{"formula": "clean Si(001)-2×1", "case": "reaction SiH2Cl2(g) → SiHCl2* + H* (dissociative adsorption) at neighbouring atoms of two dimers in one row (bare Si and bare Si), 2.36 nm² cell", "xc": "transition-state theory on rev-vdW-DF2//r2SCAN+rVV10", "remark": "r2SCAN+rVV10 missed its lab check on barriers; the path was followed in a higher electronic state", "log10 of the rate constant in s⁻¹ from the adsorbed state at 800 °C": 11.0, "log10 of the rate constant in s⁻¹ from the adsorbed state at 1000 °C": 11.2}